crystal & symmetry & method & remark & net magnetization [μ_B/atom] \\
\hline
vanadium(II) fluoride & I4/m, No. 87 & r2SCAN+U & - & 0.00 \\
Na$_2$V$_6$C$_{11}$ & Fmmm, No. 69 & DFT (r2SCAN) & - & 0.00 \\
Ni$_3$GaGe$_4$Si & Imm2, No. 44 & revTPSS & - & 0.00 \\
LuPtSn & P$\bar{6}$2m, No. 189 & DFT (PBEsol) & - & 0.00 \\
Ti4Ge7TcF32 & Pm & r2SCAN+U+rVV10 & the magnetic order is undecided & 0.11 \\
Ba$_4$Sr$_{12}$LaSbS$_{16}$ & P$\bar{1}$, No. 2 & r2SCAN+rVV10 & - & 0.00 \\
Os$_2$As$_2$TeSe & P2$_1$, No. 4 & r2SCAN+rVV10 & - & 0.00 \\
HgAl$_4$ & Cmcm, No. 63 & DFT (r2SCAN) & - & 0.00 \\
GdAg$_{11}$AlAs$_3$Se$_{16}$ & Pm, No. 6 & r2SCAN+rVV10 & the magnetic order is undecided & 0.22 \\
CsRuRh$_3$GeAs$_2$ & Cmmm, No. 65 & DFT (r2SCAN) & - & 0.00 \\
BaCa10Y2Hf16Cu6Te12Se & P4/mmm & DFT (r2SCAN) & the magnetic order is undecided & 0.05 \\
Ba$_2$MgS$_3$ & Pnma, No. 62 & DFT (r2SCAN) & - & 0.00 \\
Zr$_5$Pd$_5$Cu$_2$Au$_8$ & P2/c, No. 13 & DFT (r2SCAN) & - & 0.00 \\
Ba$_2$CuInO$_3$Te & P4/nmm, No. 129 & hybrid DFT (HSE06) & - & 0.00 \\
Na$_4$MgAl$_2$SnO$_8$ & C2, No. 5 & DFT (r2SCAN) & - & 0.00 \\
La$_4$Y$_2$Cu$_3$P$_3$O$_6$ & Cmcm, No. 63 & DFT (r2SCAN) & - & 0.00 \\
Ca8Cr7VO32 & I222 & r2SCAN+U & the magnetic order is undecided & 0.02 \\
Ca$_2$BiVO$_6$ & Cmc2$_1$, No. 36 & hybrid DFT (HSE06) & - & 0.00 \\
CaMgTiO$_4$ & Pnma, No. 62 & DFT (r2SCAN) & - & 0.00 \\
Ni5Cu7 & Cmmm & DFT (r2SCAN) & the magnetic order is undecided & 0.19 \\
Sc2NiIr & Fm-3m & DFT (r2SCAN) & - & 0.00 \\
Ba$_3$V$_6$O$_{17}$(O$_2$) & P1, No. 1 & r2SCAN0 & - & 0.00 \\
Ta$_5$V$_{16}$S$_{40}$ & Pm, No. 6 & DFT (r2SCAN) & - & 0.00 \\
AcRhAsO & P4/nmm, No. 129 & DFT (PBEsol) & the magnetic order is undecided & 0.05 \\
CaFe$_2$P$_2$ & I4/mmm, No. 139 & DFT (PBEsol) & - & 0.00 \\
Ca$_7$Re$_8$O$_{32}$ & P$\bar{4}$, No. 81 & DFT (r2SCAN) & - & 0.00 \\
Ba$_4$Sc$_6$O$_{13}$ & Iba2, No. 45 & DFT (r2SCAN) & - & 0.00 \\
Pb4CdSe5 & R-3m & r2SCAN+rVV10 & - & 0.00 \\
cesium monosilicide & I4$_1$/acd, No. 142 & r2SCAN+rVV10 & - & 0.00 \\
CsNaZr$_6$Co$_2$P$_4$S$_4$ & R$\bar{3}$m, No. 166 & DFT (r2SCAN) & - & 0.00 \\
Rb$_9$NaCu$_2$O$_6$ & C2/m, No. 12 & DFT (r2SCAN) & - & 0.00 \\
Ga$_3$GeS$_4$ & P3m1, No. 156 & DFT (r2SCAN) & - & 0.00 \\